Computed values

We ran DFT-LDA on C₅₀H₄₈N₆Se₂ in P1̄ and found that its hole effective mass (harmonic mean over directions) is 2.451 m₀. We ran GGA-PBEsol on Al₂BN₂P in P3m1 and found that its formation energy from the elements is -0.72 eV/atom. When xenon(IV) fluoride (XeF₄) in I4/m is calculated with rVV10, the hole effective mass (harmonic mean over directions) is 2.846 m₀, the polycrystalline shear modulus in the Voigt-Reuss-Hill approximation is 9.59 GPa, the Young's modulus E in the Hill approximation is 24.54 GPa, the single-crystal elastic constant C11 is 45.95 GPa and the single-crystal elastic constant C12 is 12.30 GPa. We ran MACE-MPA-0 (machine-learned potential) on LuHfIn in P4/nmm and found that its lowest q = 0 optical phonon frequency ν_opt (minus sign if imaginary) is 61.37 1/cm. When Co₇Na₄O₁₆ in P2₁ is calculated with PET-OMat-S (machine-learned potential), the bulk modulus K is 94 GPa. When niobia (Nb₂O₅) in C2/m (strained +2.25% in shear between [100] and [010]) is calculated with HSE06 hybrid DFT, the electron band mass is 0.73 m₀. In the lab, unstrained Nb2O5 (phase not stated) shows an electron mass of 3 m_e (density-of-states). When VCaAsO₆ in P312 is calculated with r²SCAN+rVV10 (remark: doubtful: it includes the strain energy of another functional's geometry), the formation energy from the elements is -2.41 eV/atom. When Ni₂MgO₃ in C2/m is calculated with rigid-ion Morse (force field), the bulk modulus K is 185 GPa.